First-principles data

We ran r2SCAN on LuHBr (space group R-3m) (on the lattice of LuHCl) and found that its density of states within about 0.2 eV of the Fermi level is 0.117 states/eV per atom.
When Ni2S (space group Cmcm) (constrained to the Ni2Se lattice) is calculated with rVV10, the lowest optical phonon at the zone centre (negative if imaginary) is 109.2 cm⁻¹.
We ran PBEsol on AgCuCdSiSe4 (space group I-4) (remark: without LO-TO splitting) and found that its top optical phonon is 394 cm⁻¹.
We ran PET-OMat-S (machine-learned potential) on YHfNi (space group P4/nmm) and found that its volume is 21.7 Å³ per atom.
When Hg3Cd3SeTe5 (space group P3m1) is calculated with PBEsol, the elastic constant C44 is 11.22 GPa, the Poisson's ratio (Hill average) is 0.358, the longitudinal speed of sound in a polycrystal is 2.955 km/s, the transverse speed of sound in a polycrystal is 1.388 km/s and the elastic Debye temperature is 144.4 K.
When TaCu (space group P4/mmm) is calculated with r2SCAN, the volume is 14.8 Å³ per atom.
When Cs2CaMgAs2 (space group P-4m2) is calculated with HISS, the calculated band gap is 2.14 eV.
When La2CdCuSi2 (space group P-6m2) is calculated with HSE06, the energy of formation is -0.60 eV per atom.
When CdZn4S2Te3 (space group R3m) is calculated with HSE06 (remark: without LO-TO splitting), the top optical phonon is 321 cm⁻¹.
We ran HSE06 on MnGaGe (space group P4/nmm) (-2.4% uniaxial strain along [100], other dimensions held) (remark: doubtful) and found that its lowest optical phonon at the zone centre (negative if imaginary) is 80.58 cm⁻¹.
We ran G0W0+BSE on Rb2AuH5 (space group I4mm) and found that its binding energy of the lowest direct exciton is 1.419 eV and its energy of the lowest bright exciton is 3.052 eV.
When PdSe6Br2 (space group P-1) is calculated with r²SCAN+rVV10, the lowest optical phonon at the zone centre (negative if imaginary) is 51.16 cm⁻¹.
When TiAuAl (space group F-43m) is calculated with PBE0, the calculated band gap is 2.05 eV.
When Li2AcBSe2S2 (space group Fmm2) is calculated with PBEsol, the energy of formation is -1.28 eV per atom.
When Sn2SiC (space group P3m1) (uniaxial [0001] strain of -1%) is calculated with PBEsol (remark: without LO-TO splitting), the top optical phonon is 542 cm⁻¹.
When Ba4BiTe2Br (space group I4/mmm) (constrained to the Sr4BiTe2Br lattice) is calculated with PET-OMat-S (machine-learned potential), the lowest optical phonon at the zone centre (negative if imaginary) is 34.87 cm⁻¹.
We ran PBEsol on TaWGeSi3 (space group P4mm) (remark: without LO-TO splitting) and found that its top optical phonon is 387 cm⁻¹.
When Ba2CuAgCd2S5 (space group Cm) (+2.25% biaxial strain in the (001) plane) is calculated with PBEsol+D3(BJ), the calculated smallest direct gap is 0.778 eV.
We ran HSE06 on GdSiO (space group C2/m) and found that its hole mass (harmonic mean over directions) is 0.838 m_e and its largest spin moment on one atom is 6.934 μB.
When CuHg2GaS4 (space group I-4) (constrained to the CuHg2GaSe4 lattice) is calculated with rMGGAC (remark: doubtful: the gap is so narrow that the bands may be crossed or inverted), the calculated smallest direct gap is 0.043 eV.
When GeGa4STe6 (space group P-3m1) is calculated with r²SCAN+rVV10 (remark: without LO-TO splitting), the top optical phonon is 201 cm⁻¹.
When Pd7Sb (space group Fm-3m) is calculated with LDA, the density of states within about 0.2 eV of the Fermi level is 1.165 states/eV per atom.
When CaMg2Hg2 (space group I4/mmm) is calculated with r²SCAN+rVV10, the energy of formation is -0.36 eV per atom.
We ran HSE06 on Mg2PbSnTe4 (space group Pmm2) and found that its energy of formation is -0.64 eV per atom.
When CaSiO3 (space group P212121) is calculated with SevenNet-0+D3(BJ) (machine-learned potential), the energy of formation is -3.08 eV per atom. When CaSiO3 (β (wollastonite), P-1) is measured, the formation enthalpy is -378.6 kcal/mol (298 K).
We ran HSE06+D3(BJ) on BiSb3Se6 (space group Pm) and found that its energy of formation is -0.30 eV per atom.
When Na2InBiI6 (space group R3) is calculated with PBEsol (remark: without LO-TO splitting), the top optical phonon is 137 cm⁻¹.
When Pb3SeTe2 (space group Immm) (biaxial ε∥ = +1%, (001) plane) is calculated with LDA, the volume is 31.6 Å³ per atom.
We ran HSE06 on RbCdCl3 (rubidium cadmium chloride) (space group P63/mmc) and found that its calculated band gap is 4.92 eV.
When beta-indium monoselenide (uniaxial [1-100] strain of +1%) is calculated with rVV10, the lowest optical phonon at the zone centre (negative if imaginary) is 16.08 cm⁻¹.
We ran r²SCAN+SOC on Sc3Cu4Si2 (space group P-62m) and found that its volume is 15.4 Å³ per atom.
When Ni2PdSn (space group P63/mmc) is calculated with PET-OMat-S (machine-learned potential) (remark: without LO-TO splitting), the top optical phonon is 241 cm⁻¹.